With DFT (r2SCAN), we obtain for a neutral W antisite on the Al site (W_Al) (site 6 of 7) in WAl₄ [P1] (30-site supercell, μ_W at the W-rich limit) an E_form of 0.8 eV.
Calculations on the ScCo₂Si₂ (100) surface [I4/mmm] (film thickness 5.6 Å) with DFT-PBE yield a WF of 4.5 eV.
Calculations on Li substituting for Na in rock-salt NaBr [Fm-3m] (1 in 16) with DFT-PBEsol yield a cell length a of 5.902 Å, a mean dopant–neighbour distance over the 6 closest atoms of 2.845 Å and a ΔV_atom/V_atom of -1.453 %.
Calculations on a (001) film of LiF (about 10 Å thick) with DFT-PBE yield a calculated bandgap energy of 7.1 eV.
Calculations on a neutral N interstitial (Nᵢ) in Ti₅SiN₈ [I4̄] (calculated in a cell of 28 atoms) with DFT-PBE (remark: doubtful) yield a total spin moment per cell of 1 μ_B.
Calculations on a neutral vacant C site (Va_C) in Ge₇C [P3m1] (32-site supercell, μ_C at the C-rich limit) with rev-vdW-DF2 (remark: doubtful: it includes the strain energy of another functional's geometry) yield an E_form of -2.3 eV.
With PBE+D3(BJ), we obtain for a sheet of Sn3S2Se4 [Cm] (2 layers) (remark: doubtful) an ionization potential of 5.8 eV.
Calculations on a neutral vacant C site (Va_C) (site 4 of 6) in PbSi₅C₆ [P3m1] (calculated in a cell of 36 atoms) with DFT-PBE yield an avg. 1NN radial relaxation around the defect (+ outward, − inward) of -0.001 Å and a maximum displacement of a host atom from its unrelaxed position of 0.179 Å.
Calculations on a neutral Bi antisite on the Tl site (Bi_Tl) in TlBiS₂ [R3̄m] (28-atom supercell, elemental reference states) with DFT (LDA) (remark: doubtful) yield an E_form of 0.7 eV.
With AM05, we obtain for the GaAl₂P₂N (100) surface [Imm2] (film thickness 7.2 Å) a conduction band minimum below the vacuum level of 4.4 eV.
Calculations on Cd₃S₂Se [P3m1] with PBE0@PBE yield a calculated largest energy gap near the Fermi level of 2.222 eV and a calculated gap between the highest occupied and lowest unoccupied levels of 2.222 eV.
With DFT-PBEsol, we obtain for Ba2SrSi6 [P-3m1] a lowest zone-centre optic mode frequency (negative when imaginary) of 65.16 cm^-1.
Calculations on CoAuIn₂ [Cmmm] with DFT (LDA) (remark: doubtful) yield a largest atomic spin magnetic moment of 0.593 μ_B.
With AM05, we obtain for the ZrNF (110) surface [F4̄3m] (film thickness 7.3 Å) a surface formation energy of 0.8 J m-2.
With SCAN, we obtain for a neutral Cu interstitial in AlAs [I-4m2] (under +1.5% of biaxial strain in the (001) plane, 32-atom cell, As-rich) (remark: doubtful: it includes the strain energy of another functional's geometry) an E_form of 2.2 eV.
Calculations on C-site N (N_C) (site 2 of 2) in SnC [P6₃mc] (25% N doping) with DFT (r2SCAN) yield a cell length a of 3.597 Å, a c of 11.61 Å, a mean dopant–neighbour distance over the 4 closest atoms of 2.187 Å and a ΔV_atom/V_atom of 1.089 %.